DFT (PBEsol) gives Cu2PdSn [P4/mmm] a V/N of 14.5 Å3/atom.
DFT (PBEsol) predicts that PdInAu2Sn2 [R3m] has a ΔHf of -0.20 eV atom⁻¹.
DFT (PBEsol) predicts that HfMoB4 [Immm] has a ρ(300 K) of 13.4 μΩ·cm.
SOGGA gives HgBe4STe4 [R3m] a ΔHf of -0.27 eV atom⁻¹.
DFT (PBEsol) gives ordered In0.5Al0.5S [C2/c] (at the lattice parameters of InAlSe2) a mean NN distance of 2.460 Å and a ⟨d⟩ from the S site to its 2 NNs of 2.294 Å.
DFT (r2SCAN) gives MgYPdAg [F-43m] a ΔHf of -0.54 eV atom⁻¹.
hybrid DFT (HSE06) gives Ba2TaNO3 [Cmcm] a calculated band gap Eg of 1.99 eV.
DFT (PBEsol) predicts that Cu3In2GaO6 [C2/m] has a calculated band gap Eg of 0.46 eV.
MACE-MPA-0 (machine-learned potential) gives CaYSn2 [P4/mmm] a ΔHf of -0.63 eV atom⁻¹.
r2SCAN+rVV10 predicts that TaRuRhCu [Pmmm] has a ΔHf of -0.32 eV atom⁻¹.
r2SCAN+D3(BJ) predicts that Li2Au2TiS4 [I-42m] has a V/N of 19.8 Å3/atom.
hybrid DFT (HSE06) gives PdAuIn2 [P-3m1] a ΔHf of -0.43 eV atom⁻¹.